Simulation summary

formula, space group, method, calculated minimum direct band gap with spin-orbit coupling [eV]
BiY3S6, "R-3, rhombohedral", r2SCAN+rVV10, 1.97
InBiNa2Br6, "R3, rhombohedral", r2SCAN+rVV10, 1.52
mückeite (NiCuBiS3), -, DFT (r2SCAN), 0.46
AlGaSb2, "P-4m2, tetragonal", r2SCAN+rVV10, 0.70
BiYO2Br2, "P4mm, tetragonal", r2SCAN+rVV10, 2.75
SnTl2LiI5, "Cmc21, orthorhombic", r2SCAN+rVV10, 2.13
Ca2Sb2O2Se3, C2/m, DFT (r2SCAN), 0.79
PbBrCl5, "C2/c, monoclinic", r2SCAN+rVV10, 1.38
K3TlSe2O8, "P-3m1, trigonal", DFT (r2SCAN), 4.17
PbTl2LiBr5, "Cmc21, orthorhombic", r2SCAN+rVV10, 2.26
Ca2TeF2, I4/mmm, DFT (r2SCAN), 2.64
SnGe2S6, "C2/c, monoclinic", r2SCAN+rVV10, 2.21
HgBrCl, "P21/m, monoclinic", r2SCAN+rVV10, 2.70
Ta2Mg3CaN6, "C2/m, monoclinic", DFT (r2SCAN), 1.37
LaRb3Sb2O8, "P-3m1, trigonal", DFT (r2SCAN), 3.55
Au3K2RbP2, "R-3m, rhombohedral", r2SCAN+rVV10, 1.07